Calculated properties

When the reaction CH2C(C)NCCHN* → CHC(C)NCCHN* + H* on Co/Si-terminated CoSi2(110) is calculated with RPBE//rev-vdW-DF2, the activation barrier from the adsorbed reactant is 0.61 eV.
When N_P substitutional defect at a 90° Shockley partial with P core in indium monophosphide (space group #216) (Burgers vector 1/6⟨112⟩, line along ⟨110⟩, glide plane (111), core structure: glide set, with the double-period reconstruction, one defect per 16.7 Å of line) is calculated with r²SCAN, the distance from N to its nearest atom (at the core, charge 0) is 2.19 Å, the Löwdin charge of N (at the core, charge 0) is -0.83 e, the distance of its best site from the core's centre (charge 0) is 4.2 Å and the excess Voronoi volume of its best site in the clean core (charge 0) is -5.9 %.
When the reaction NiCp(NO)* + H* → Ni(NO)* + CpH* on Al-terminated Ni2Al3(10-11) is calculated with harmonic transition-state theory on r2SCAN+rVV10//rev-vdW-DF2 (remark: the same calculation in rev-vdW-DF2 missed its lab check on barriers; a ligand is bound by another atom than usual; probably too high; only an estimate, as no saddle converged), the log10 of the backward rate constant in s⁻¹ (300 °C, per site at unit coverages) is -7.9.
When a perovskite-type SrTiO₃/BaZrO₃ superlattice with (111) interfaces (2/2 cation-layer repeat, stress σ = 0, SG P1, axes apc ≤ bpc ≤ cpc) is calculated with PBEsol on r2SCAN+rVV10 geometries (remark: not checked against measurements), the mean Born effective charge of Sr along a is 2.55 e, the mean Born effective charge of Sr along b is 2.55 e, the mean Born effective charge of Sr along c is 2.55 e, the mean Born effective charge of Ba along a is 2.75 e, the mean Born effective charge of Ba along b is 2.75 e and the mean Born effective charge of Ba along c is 2.75 e.
We ran PBE0-D3(BJ)/SMD//B3LYP-D4 on aqueous germanium–hydrogen bond oxidation in the Ge(SiH₃)(OH)₂–H cluster model of SiGe with H₂O₂ as the oxidant (3 extra explicit H2O, [etchant] = 1 M, multistep oxidation pathway) (remark: this method missed its lab check; in ωB97M-V/SMD it lies below a neighboring minimum, so is no barrier from that side) and found that its Gibbs energy of the first transition state relative to the separated reactants (Ge-O forms and 2 H transfers, 25 °C) is 75.2 kJ/mol.
When Tc at the Si position in β-trisilicon tetranitride (total magnetic moment 1 μB for q = +2 and 2 μB for q = +1) is calculated with DD-r2SCAN (remark: such values missed their lab check), the vertical emission energy if radiative (electron capture at charge +2) is 5.66 eV and the vertical photoionization energy (hole release from charge +2) is 1.29 eV.
When Ir(C2H4)2Cp adsorbed on Si-terminated IrSi(011) (axes b < a < c) is calculated with r2SCAN+rVV10//rev-vdW-DF2 (remark: the same calculation in rev-vdW-DF2 missed its lab check on binding energies), the harmonic free energy of adsorption at 10 Pa (200 °C) is -0.66 eV, the harmonic free energy of adsorption at 10 Pa (300 °C) is -0.34 eV and the harmonic free energy of adsorption at 10 Pa (400 °C) is -0.02 eV.
We ran HSE on Cd at the B position in zinc-blende boron monophosphide (space group #216) (remark: not checked against measurements) and found that its highest stable charge is 1 e and its lowest stable charge is -1 e.
When thermal atomic layer deposition of Ir by sequential exposure of Ir(211) to (η⁵-C₅H₅)Ir(C₂H₄)₂ and H₂ (doses: 10 Pa for 2 s then 100 Pa for 10 s, with 5 s purges) is calculated with a mean-field microkinetic model on r2SCAN+rVV10//rev-vdW-DF2 (worse than guessing on published processes) (remark: this model missed its lab check; every site acts as a step edge in the model; the precursor already loosens a ligand as it lands; the model has no sink for the precursor's carbon, so any that stays limits growth; self-limited growth), the net Ir growth per cycle (300 °C) is 8.0 atoms/nm² and the net Ir growth per cycle (400 °C) is 2.9 atoms/nm².
When an O atom (bonded to 2 In and 1 Ga; 3.00 Å from the defect) at an O vacancy holding one H (charge +1; as H on metal; the missing O was bonded to 3 In and 1 Ga; nearest metals In at 2.1 Å, In at 2.3 Å, In at 2.3 Å, Ga at 2.4 Å and Ga at 3.7 Å) in amorphous phase of In-Ga-Zn-O with 3:2:1 cation stoichiometry is calculated with r²SCAN (remark: such values missed their lab check; a learned potential made the glass), the quadrupole coupling C_Q of ¹⁷O is 5.13 MHz and the field-gradient asymmetry η is 0.49.
We ran r2SCAN+rVV10 on a bilayer of GaSe-type Ga2SSe (S-Ga-Ga-Se from the bottom) on HfS2 in AbC AbbA stacking (sites lettered from the bottom, anions in capitals, strained to a common lattice) (remark: not checked against measurements) and found that its valence band maximum relative to the vacuum above (at 0.17 of the way from Γ to K) is -6.073 eV, its share of the valence band maximum on layer 1 from the bottom is 13 %, its share of the valence band maximum on layer 2 from the bottom is 87 %, its conduction band minimum relative to the vacuum above (at M) is -4.879 eV, its share of the conduction band minimum on layer 1 from the bottom is 99 % and its share of the conduction band minimum on layer 2 from the bottom is 1 %.
We ran DD-PBE0 on HSE06 geometries on the Mg–vacancy complex (Mg_Ga–V_P) in zinc-blende gallium monophosphide (charge -3, spin 1/2, about Cs symmetry, nucleus: Ga with 3 P at 2.42 to 2.51 Å and 1 Mg at 2.95 Å, with the most spin, mean of 2 alike) and found that its net spin on the atom (in its Voronoi cell) is 0.196 electrons.
When Li-B co-doped h-BN-like ZnO (4.17% Li, 4.17% B of cation sites), constrained to be planar (0 GPa, Zn₄₄Li₂B₂O₄₈ quasirandom supercell, single configuration) is calculated with r2SCAN+rVV10, the effective coordination number of O is 3.7 and the mean bond length of O is 1.918 Å.
When the oxidation of the Cd–Te bond in the CdTe cluster model Cd(OH)(H₂O)₂-TeH by Br₂ in aqueous solution (3 extra explicit H2O, [etchant] = 1 M, multistep oxidation pathway) is calculated with PBE0-D3(BJ)/SMD//B3LYP-D4 (remark: this method missed its lab check; no saddle was found, so a constrained structure stands in for it; a structure keeps a stray imaginary mode; includes the metal's uptake of water; the metal may hold too few waters), the Gibbs energy of the first transition state relative to the separated reactants (Te-Br forms, 25 °C) is 3.8 kJ/mol and the Gibbs energy of the third transition state relative to the separated reactants (Te-Br forms, 25 °C) is -116.0 kJ/mol.
We ran rev-vdW-DF2 on interstitially dissolved B in the subsurface region of RhAl(110) terminated by Al and Rh (B: 1.3 at./nm², strongest-binding site 2.15–4.3 Å deep) and found that its height of B above the clean surface's top atoms is -3.16 Å, its distance from B to the nearest Al is 2.02 Å, its distance from B to the nearest Rh is 2.06 Å and its Bader charge of B is -0.73 e.
When the In–Cu complex (In_Hf–Cuᵢ) in monoclinic hafnium(IV) oxide (charge -1, spin 1/2, about C1 symmetry, nucleus: In with 7 O at 2.16 to 2.34 Å and 1 Cu at 2.58 Å, part of the defect, 2.58 Å from the atom with the most spin) is calculated with DD-PBE0 on HSE06 geometries (remark: this charge is never the stable one), the quadrupole coupling eQVzz/h of ¹¹⁵In is -81.2 MHz and the net spin on the atom (in its Voronoi cell) is 0.001 electrons.
When Iᵢ diffusion in aluminium (space group #225) (in its equilibrium configuration I kicks out a host Al atom and occupies its site) is calculated with PBEsol + harmonic transition-state theory on rescaled r2SCAN geometries and vibrations (remark: not checked against measurements; the small cell strains the interstitial, raising its energy; the small cell strains the saddle, raising its energy; one saddle of the network is mostly a move of host atoms, with an assumed prefactor; a lower path may have been missed; most of the impurity would be trapped at vacancies, so a measured diffusivity would be lower; reaching this path from the most stable site may cost more), the log10 of the diffusivity in m²/s (100 °C) is -19.9, the log10 of the diffusivity in m²/s (400 °C) is -14.7, the log10 of the diffusivity in m²/s (800 °C) is -12.3, the activation energy of diffusion (Arrhenius slope at 400 °C) is 0.87 eV and the log10 of the diffusion prefactor D0 in m²/s (400 °C) is -8.2.
We ran TASK on r2SCAN geometries on P63mc GaN containing 1.2×10²¹ cm⁻³ of Sn_N substitutional defects (2.78% of N sites) (periodic dopants in the neutral charge state, lattice vectors of the r2SCAN-relaxed undoped host, spin-orbit effects omitted) (remark: not checked against measurements) and found that its calculated change in the band gap on doping (between the host-like band edges) is 0.169 eV.
We ran transition-state theory on r2SCAN+rVV10 on a single Ni adatom at a densely packed step edge of W(110) (remark: this method missed its lab check on barriers; the slab's magnetism may be an artefact) and found that its rate per path of hopping on the terrace (25 °C) is 1900 s⁻¹, its rate per path of hopping on the terrace (100 °C) is 110000 s⁻¹, its rate per path of hopping on the terrace (250 °C) is 1.3e+07 s⁻¹ and its rate per path of hopping on the terrace (400 °C) is 1.7e+08 s⁻¹.
When an N atom (bonded to 3 C, and to Co of the surface) of intact adsorbed NMe3 on adsorbate-free Co(0001) (surface concentration Γ = 1.19 nm⁻²) is calculated with PBEsol ΔSCF on r2SCAN+rVV10 geometries (remark: its lab check passed, but had no case like this), the core-level N 1s binding energy (from the Fermi level, calibrated to one measured line) is 400.06 eV.
When a Zn atom (bonded to 4 O; 3.62 Å from the defect) at interstitial H (charge -1; as H on metal; nearest metals Ga at 1.7 Å, In at 1.9 Å, In at 2.3 Å, Zn at 3.2 Å and Ga at 3.5 Å) in amorphous phase of In-Ga-Zn-O with 3:1:2 cation stoichiometry is calculated with HSE06 on r2SCAN geometries (remark: such values missed their lab check; a learned potential made the glass; usually not the lowest form at this charge), the quadrupole coupling C_Q of ⁶⁷Zn is -15.5 MHz.
We ran HSE06-D3(BJ)//r2SCAN+rVV10 with a ωB97M-V cluster correction on the etch step (*C)3Si• + CH2F2(g) → (*C)3SiF + CH2F(g) (the dangling bond taking F from CH2F2) on 4H-SiC(0001):H (1 H per top Si) (0.98 nm² supercell) (remark: r2SCAN+rVV10 missed its lab check on barriers; on the hexagonally stacked one of this polytype's two terraces; semilocal DFT tends to lower or remove radicals' barriers) and found that its activation barrier (from the adsorbed state) is 1.00 eV, its transition-state energy (relative to the separated reactants) is 0.87 eV, its reverse barrier (from the adsorbed products) is 2.58 eV and its overall barrier (largest rise from any state to a later one, desorption included) is 1.00 eV.
We ran r2SCAN molecular dynamics on a primary knock-on aluminum atom in aluminium arsenide (space group #216) (single 24.8 eV recoil event, 4 As nearest neighbours, 144-atom supercell at 0 K, initial velocity ~3° from [100] and 53° from the vector to one of those neighbours, aimed to miss the As atom 4.3 Å ahead by 1.8 Å) and found that its kinetic energy of the struck atom (at 36.62 fs) is 6.08 eV, its kinetic energy of the struck atom (at 53.39 fs) is 0.13 eV, its kinetic energy of the struck atom (at 81 fs) is 0.34 eV, its kinetic energy of the struck atom (at 123.14 fs) is 0.66 eV, its kinetic energy of the struck atom (at 180.36 fs) is 0.60 eV and its kinetic energy of the struck atom (at 272.59 fs) is 0.43 eV.
We ran HISS on Cu at the Ti position in antiferrodistortive strontium titanium trioxide (total magnetic moment 2 μB for q = -1 and 1 μB for q = -2) (remark: the carrier changes its orbital on the way; depends on the cell's size; may include a distortion of the host itself; from an extrapolated curve; such barriers missed their lab check, and real ones can be far lower) and found that its classical capture barrier from the configuration-coordinate curves (electron capture at charge -1) is 0.52 eV.